Calculated properties

We ran revPBE on a neutral Hf-on-Zr antisite in HfZrCN [R3m] (28-atom cell, from the pure elements) (remark: doubtful: it includes the strain energy of another functional's geometry) and found that its formation enthalpy is -0.05 eV.

We ran SevenNet-0 (machine-learned potential) on a neutral O vacancy (next to 4 Zn) in MgZn2O3 [I-4m2] (30-atom cell, from the pure elements) and found that its formation enthalpy is 4.57 eV.

When a neutral Sn vacancy defect (VSn) in orthorhombic TiSnO4 [Pmn21] (24-atom simulation cell, with respect to the elemental phases) is calculated with SevenNet-l3i5 (machine-learned potential), the formation enthalpy is 10.55 eV.

When a neutral Cs vacancy in CsKF2 [P4/mmm] (32-atom cell, from the pure elements) is calculated with SevenNet-0+D3(BJ) (machine-learned potential), the formation enthalpy is 4.33 eV.

When a neutral N vacancy (site 1 of 2) in Hf4CN3 [R-3m] (32-atom cell, from the pure elements) is calculated with optB88-vdW (remark: doubtful: it includes the strain energy of another functional's geometry), the formation enthalpy is 4.01 eV.

We ran r²SCAN+rVV10 on a neutral Co interstitial in CoCuSi4 [R-3m] (24-atom cell, from the pure elements) and found that its formation enthalpy is -0.34 eV.

When a neutral lattice vacancy (VGe) (site 2 of 2) in 4H-Ge (32-atom simulation cell, with respect to the elemental phases) is calculated with PBEsol (remark: doubtful: it includes the strain energy of another functional's geometry), the formation enthalpy is 2.37 eV.

We ran r²SCAN+D3(BJ) on a neutral As antisite on the Sb site (AsSb) in trigonal In4PAs2Sb [P3m1] (32-atom simulation cell, with respect to the elemental phases) (remark: doubtful: it includes the strain energy of another functional's geometry) and found that its formation enthalpy is -0.42 eV.

We ran MACE-MPA-0+D3(BJ) (machine-learned potential) on a neutral Se antisite on the Te site (SeTe) (site 2 of 2) in monoclinic Mo4SSe5Te2 [Pm] (24-atom simulation cell, with respect to the elemental phases) and found that its formation enthalpy is -0.78 eV.

When a neutral In vacancy defect (VIn) in Hf2InC MAX phase (32-atom simulation cell, with respect to the elemental phases) is calculated with r2SCAN, the formation enthalpy is 3.06 eV.

We ran SevenNet-0 (machine-learned potential) on a neutral Al vacancy defect (VAl) (site 3 of 5) in trigonal ordered W0.5Mo0.5Al5 [P312] (48-atom simulation cell, with respect to the elemental phases) and found that its formation enthalpy is 0.88 eV.

When a neutral Ca vacancy defect (VCa) in B1 CaTe (32-atom simulation cell, Te-rich chemical potentials) is calculated with PBE, the formation enthalpy is 1.91 eV.

When a neutral O vacancy (next to 1 Ti) in tetragonal BaTiO3 [P4mm] (30-atom cell, from the pure elements) is calculated with PBE, the formation enthalpy is 5.43 eV.

When a neutral Co vacancy defect (VCo) in CoSb3 skutterudite (32-atom simulation cell, Sb-rich chemical potentials) is calculated with PBEsol (remark: doubtful), the formation enthalpy is 1.18 eV.

We ran PBE on a neutral P vacancy (site 2 of 2) in B4NP3 [Pmm2] (32-atom cell, from the pure elements) and found that its formation enthalpy is 4.81 eV.

When a neutral Sr vacancy in cubic SrTiO3 [Pm-3m] (40-atom cell, from the pure elements) is calculated with SevenNet-0 (machine-learned potential), the formation enthalpy is 7.80 eV.

When a neutral Al antisite on the vanadium site (Al_{V}) in 211 MAX phase V2AlC (32-atom simulation cell, with respect to the elemental phases) is calculated with LDA (remark: doubtful: it includes the strain energy of another functional's geometry), the formation enthalpy is 1.45 eV.

We ran PBEsol on a neutral Se vacancy in CdHgSSe [R3m] (28-atom cell, from the pure elements) and found that its formation enthalpy is 1.47 eV.

When a neutral O interstitial in In2O3 [Pbca] (40-atom cell, O-rich) is calculated with r²SCAN+rVV10 (remark: doubtful: it includes the strain energy of another functional's geometry), the formation enthalpy is 1.63 eV.

When the neutral H interstitial (H_{i}) in rhombohedral RuCuAl4 [R-3m] (24-atom simulation cell, with respect to the elemental phases) is calculated with PBEsol, the formation enthalpy is -0.10 eV.

We ran PET-OMat-S (machine-learned potential) on a neutral N vacancy defect (VN) (next to 4 Nb and 2 Ta) in hexagonal ordered Ta0.25Nb0.75N [P-6m2] (24-atom simulation cell, with respect to the elemental phases) and found that its formation enthalpy is 3.70 eV.

When a neutral native Zn interstitial (Zn_{i}) in monoclinic Zn2Al5 [C2/m] (35-atom simulation cell, Zn-rich chemical potentials) is calculated with PBEsol (remark: doubtful: it includes the strain energy of another functional's geometry), the formation enthalpy is 1.15 eV.

When a neutral native O interstitial (O_{i}) in orthorhombic Sn2GeSiO8 [Cmm2] (24-atom simulation cell, with respect to the elemental phases) is calculated with TPSS (remark: doubtful: it includes the strain energy of another functional's geometry), the formation enthalpy is 2.69 eV.

We ran r2SCAN on a neutral native S interstitial (S_{i}) in tetragonal SrS2 [I4/mcm] (24-atom simulation cell, S-rich chemical potentials) and found that its formation enthalpy is 1.66 eV.